Computed values

Within ωB97M-V//ωB97X-D3(BJ), the gas-phase dissociation Hf(EtCp)(NMe2)⁺ (rearranged) → Hf(EtCp) + NMe2⁺ (remark: not checked against measurements; a ground state's spin is unsure; the ion is taken intact, though it has a lower isomer) is found to have a 0 K dissociation energy of 7.50 eV. hcp zinc was studied in RPBE + Boltzmann transport with electron-phonon scattering, where its a-axis phonon-limited resistivity at 295 K equals 7.32 uOhm cm, its phonon-limited electrical resistivity along c at 295 K equals 10.3 uOhm cm, its phonon-limited ρ (295 K, from direction-averaged σ) equals 8.10 uOhm cm and its EMFP at 295 K (ρλ product / phonon-limited resistivity) equals 11.9 nm. Randomly distributed Lu_Al substitutional defects in cubic LuAl₂ in #227 (5.9 defects per 100 lattice sites, i.e. 9% of the Al sublattice) was studied in DFT (PBEsol), where its density of states at the Fermi level equals 0.57 states/(eV atom). Within transition-state theory on r2SCAN+rVV10, the reaction OctSH → C8H17S* + H* (by S-H scission, with the H going to the surface's N; OctSH = 1-octanethiol) on bare TiN(100) (1.78 nm² cell, gas at 10 Pa) (remark: this method missed its lab check on sticking probabilities) is found to have a log₁₀ of the Arrhenius prefactor for the surface reaction starting from the adsorbed state, in s⁻¹, at 250 °C of 12.7 and a log10 of the forward rate constant from the adsorbed state (s⁻¹) at 250 °C of 10.9. A Cl atom (bonded to Hf of the surface) of reacted SOCl2 (split into ClOS (on Hf and O) and Cl (on Hf)) on hydroxylated (1̄11) face of monoclinic-phase HfO₂ bearing 2.3 terminal and 2.3 bridging OH groups per square nanometer (areal coverage of 0.76 per square nanometer) was studied in r2SCAN on r2SCAN+rVV10 geometries (remark: other products may be lower), where its net Bader charge of the chlorine atom in the ground state equals -0.71 e, its net Bader charge of the core-ionized chlorine atom, core-hole charge included equals 0.05 e and its adsorbate's uptake of Bader electrons in response to core ionisation (overstates the charge transfer) equals 0.21. Within transition-state theory on optB88-vdW//r2SCAN+rVV10, the reaction Ru(tmm)(CO)3 → Ru(tmm)(CO)2* + CO (Ru(tmm)(CO)3 = tricarbonyl(trimethylenemethane)ruthenium) at a full inhibitor layer of methanesulfonic acid (bound by MeSO3H + OH* → CH3SO3* + H2O; 3.4 per nm²) on amorphous SiO₂ with 4.1 OH/nm² (lateral cell area 1.45 nm², under 10 Pa of gas) (remark: not checked against measurements; from a constrained structure, not a true saddle; one patch of a glass that a learned potential made; the constraint may raise the top; the slab has a lower form; with estimated vibrations) is found to have a log10(net TOF / s⁻¹) at 150 °C, without competing reactions of -30.6, a log10(net TOF / s⁻¹) at 250 °C, without competing reactions of -25.1 and a log10(net TOF / s⁻¹) at 350 °C, without competing reactions of -21.3. Within RPBE on rescaled r2SCAN geometries, an isolated 1.88 nm thick (110) slab of cubic scandium trialuminide in #221 (13 atomic layers, Al-terminated on both sides, T = 300 K, transport along [001]) (remark: not checked against measurements) is found to have a ballistic conductance per unit width of 12.5 G₀/nm, a Sharvin conductance per unit area of 0.509 ×10¹⁵ S/m², a ratio of ballistic conductance per cross-sectional area to that of the bulk of 0.887 and a σ/σ_bulk (same constant τ) of 0.593. Within HSE06 (relaxed in HSE06), interstitial O in amorphous InGaZnO4 (cooled at 3 K/ps) (remark: a learned potential made the glass; not checked against measurements, and a related check on crystals missed) is found to have a standard deviation of the (0/-2) charge transition level over sites of 0.18 eV, a standard deviation of the (0/-1) charge transition level over sites of 0.24 eV, a standard deviation of the (-1/-2) charge transition level over sites of 0.28 eV, a site-to-site spread (1σ) in the (0/-2) defect level position above Ev of 0.16 eV, a site-to-site spread (1σ) in the (0/-1) defect level position above Ev of 0.23 eV and a site-to-site spread (1σ) in the (-1/-2) defect level position above Ev of 0.27 eV. Within optB88-vdW//rev-vdW-DF2, the reaction Rh(CH₂CHCH₂)(CO)₂* + H* → Rh(CO)₂* + CH₃CHCH₂* on the Rh(211) surface (remark: the same calculation in rev-vdW-DF2 missed its lab check; the saddle is only one stage's, and another may be higher; DFT didn't follow the whole path) is found to have a reaction barrier referenced to the separately adsorbed reactants of 0.98 eV. A defect pair of P incorporated on the Si sublattice and a native C interstitial in 4H-silicon carbide (4H polytype, charge 0, spin 1/2, on the hexagonal site of Si, about Cs symmetry, nucleus: Si with 4 C at 1.83 to 1.89 Å, 3.62 Å from the atom with the most spin, mean of 2 alike) was studied in PBEsol on HSE06 geometries, where its spin-up minus spin-down electron count in the atom's Voronoi cell equals 0.004 electrons. Within r2SCAN+rVV10, the reaction Cl* + H* → HCl(g) (recombinative desorption; both atoms leave one Ge atom) with both atoms from the first of two neighbouring top atoms that aren't dimerised (GeH-Cl and GeH-H) on Ge(001)-2×1, otherwise covered with H, at −1.5% in-plane strain (slab model with a 2.48 nm² lateral cell) (remark: this method missed its lab check on barriers) is found to have an activation energy barrier (Ea) of 1.89 eV and a reverse barrier from the adsorbed products of 0.63 eV. The recoil ejection of Cl from the surface of Cl-covered Si₀.₅Ge₀.₅(100)(2×1) (two Cl per dimer, one on each atom) (Cl coordinated to 1 Si of the surface, topmost atom 0.11 Å higher, Cl kicked straight out along the normal, lateral cell area 1.22 nm², 0 K) was studied in PBEsol on r2SCAN geometries (remark: not checked against measurements), where its neutral Cl removal energy at frozen geometry equals 4.34 eV. Within DFT (PBEsol), the Hf vacancy on Hf/Si-terminated FeB-type HfSi(001) (ideal cut, lowest-energy termination) (remark: not checked against measurements; this ideal face wouldn't be stable in equilibrium) is found to have an effective formation energy at 300 °C relative to the stoichiometric bulk crystal of 0.68 eV. An O atom (bonded to 3 In and 1 Ga; 2.77 Å from the defect) at an O vacancy holding one H (charge +1; as H on metal; the missing O was bonded to 2 In and 2 Ga; nearest metals In at 2.2 Å, Ga at 2.4 Å, Ga at 2.4 Å, In at 2.8 Å and Ga at 3.4 Å) in amorphous In-Ga oxide (In:Ga = 1:1) was studied in DFT (r2SCAN) (remark: not checked against measurements; a learned potential made the glass; without the cell's charged background, about 0.2 eV higher per unit of positive charge; with the core hole its sign may differ), where its initial-state ΔBE(O 1s) vs. the O mean in the defect-free film equals -0.40 eV and its initial-state ΔBE(O 1s) vs. the same atom without the defect equals -0.08 eV. Cu(acac)2 adsorbed on Al-terminated θ-CuAl2(001) precovered with 1.6 acac per nm² (1.83 nm² cell, acac: acetylacetonate) was studied in rev-vdW-DF2 (remark: this method missed its lab check on clean surfaces; the surface itself rearranges; the layer rearranges into a higher form than its reference, and a lower one may exist; it may split as it lands), where its Ead (negative = bound) equals -4.10 eV. Within r2SCAN+rVV10, the reaction Si-O + H2O → Si-OH + H-O of one molecule with one Si-O bond in organosilica glass (SiCOH) with Si:CH3 = 3:2 (model composition Si₂₇C₁₈O₄₅H₅₄) (lowest of all such bonds tested) (remark: this method missed its lab check on reaction energies; the glass is a bond-switching model) is found to have a ΔE_rxn (vs. free molecule + empty glass, negative = favourable) of -0.49 eV.